Formula	Space group	Case	experiment	Functional	Remark	Result
trigonal elemental selenium	P3_121	neutral vacancy, 27 atoms/cell	-	revPBE	-	calculated gap between filled and empty levels 0.000 eV
Cr2I3Br3	-	atomically thin sheet	-	MS2	-	net moment 0.75 μB per atom
Si3GeO8	C2	-	-	revPBE+D3(BJ)	doubtful: it includes the strain energy of another functional's geometry	energy of mixing from SiO2 and GeO2 in the P41212 structure 5.184 meV/atom
monoclinic InGaO3	C2/m	-	band gap 3.3 eV (β-Ga2O3 type, approximate)	PBEsol	-	calculated smallest direct gap 1.642 eV
orthorhombic BeHgZn2Se2Te2	Pmm2	-	-	PBEsol	-	volume 24.9 Å³ per atom
tetragonal BaSrZrSnO6	I-4	-	-	MACE-MPA-0 (machine-learned potential)	-	volume 14.5 Å³ per atom
gold monobromide	-	Te at the Br position in a sheet, x_Te = 12.5%	-	AM05	doubtful	work function 5.19 eV
hcp nickel	P6_3/mmc	(10-10) surface, 8.5-Å-thick slab	-	PBEsol	-	mean distance to the nearest neighbour 2.398 Å; distance between the film's outermost nuclei 6.817 Å; shortest distance between two atoms 2.374 Å